Simulation summary

At the HSE06+D3 level, a sheet of LuInI6 (C2) (2 layers) shows an ionization potential of 7.10 eV.

According to GAM, a neutral Cu_Mg center in monoclinic Mg2YCu9 (C2/m) (36-atom host supercell) has a density of states within about 0.4 eV of the Fermi level of 0.410 states/eV per atom.

According to HSE06+D3(BJ), a Sc_Zr center in monoclinic ZrTeSe4 (P2/m) (sublattice concentration 1/4) has a calculated widest gap near the Fermi level of 1.222 eV and a calculated gap between filled and empty levels of 0.000 eV.

According to r2SCAN+rVV10, a Sn_Ga center (9-fold site) in hexagonal Hf3Co2Ga4 (P-6) (with 8.33% tin) has a density of states within about 0.4 eV of the Fermi level of 0.434 states/eV per atom.

According to r2SCAN meta-GGA, monoclinic Li2Ta3N5 (C2/m) has a calculated band gap of 0.00 eV.

At the HSE06 hybrid DFT level, a Pb_Ga center (site 1 of 3) in monoclinic Ga3Al4P6As (Cm) (sublattice concentration 1/9) (remark: doubtful: it includes the strain energy of another functional's geometry) shows a substitution energy of 2.61 eV.

According to DFT (PBEsol), the (1 0 0) surface plane of orthorhombic Ir2Co4Pt (Imm2) (6.5 Å slab) has a work function of 4.74 eV.

According to HSE06 hybrid DFT, a neutral V_Pd center in rhombohedral LaPdAg2In4 (R-3m) (32-atom host supercell) has a density of states within about 0.4 eV of the Fermi level of 0.359 states/eV per atom.